Simulation summary

formula & space group & case & functional & result \\
\hline
InSn$_{3}$Se$_{4}$ & No. 123 & - & r2SCAN+SOC & density of states within about 0.4 eV of the Fermi level 0.202 states/eV per atom \\
Mg$_{4}$AlSn & No. 123 & - & r2SCAN & density of states within about 0.4 eV of the Fermi level 0.329 states/eV per atom \\
Cr$_{3}$OsS$_{4}$ & No. 2 & - & r2SCAN & density of states within about 0.4 eV of the Fermi level 0.486 states/eV per atom; shear modulus (Hill average) 89.44 GPa; Young's modulus (Hill average) 224.2 GPa; Poisson's ratio (Hill average) 0.254; longitudinal speed of sound in a polycrystal 6.186 km/s; transverse speed of sound in a polycrystal 3.555 km/s \\
Al$_{4}$NAs$_{3}$ & No. 5 & - & HSE12s & density of states within about 0.4 eV of the Fermi level 0.083 states/eV per atom \\
WMo$_{2}$SnS$_{8}$ & No. 156 & neutral S on the Mo site (S$_{Mo}$) (site 1 of 2), calculated in a cell of 36 atoms & r2SCAN+rVV10 & density of states within about 0.4 eV of the Fermi level 0.110 states/eV per atom \\
Cs2IrCl4I2 & I4/mmm & - & PBEsol & density of states within about 0.4 eV of the Fermi level 0.847 states/eV per atom; spin polarisation near the Fermi level -5.90 %; largest spin moment on one atom 0.176 μB \\
BaNb7O9 & P4/mmm & - & r2SCAN+SOC & density of states within about 0.4 eV of the Fermi level 0.234 states/eV per atom \\
Zr$_{2}$Ge & No. 157 & - & MS0 & density of states within about 0.4 eV of the Fermi level 0.729 states/eV per atom \\